| formula | space group | case | functional | remark | result |
|---|---|---|---|---|---|
| RuIrNiCu(110) | Pmm2 | 4.4-Å-thick slab | PBEsol | - | density of states within about 0.2 eV of the Fermi level 1.396 states/eV per atom |
| MoSeTe | P6₃mc | isolated sheet, number of layers: 2 | PBE+D3(BJ) | doubtful | electron affinity 4.70 eV |